Simulation summary

a (010)-oriented Th₂Al₂C₃ surface (Pnnm, No. 58) (5.8 Å thick film) was studied in HSE06, where its theoretical smallest direct gap equals 0.797 eV.
Within HSE12, LiZrPtGa (F4̄3m, No. 216) is found to have a theoretical smallest direct gap of 2.565 eV and a hole effective mass (harmonic mean over directions) of 0.642 mₑ.